{"compound": "α-MoMnO4", "system": "(001) facet, 2 O termination above Mn, from the bulk band edges", "method": "DFT-HSE06", "IP [eV]": 7.05}
{"compound": "UH8C14O6", "space_group": "#12", "system": "(11-1) facet, H (out of H2C2) termination above O, H, C, HC2 (out of H2C2) and C, from the bulk band edges", "method": "r2SCAN+rVV10", "IP [eV]": 6.79}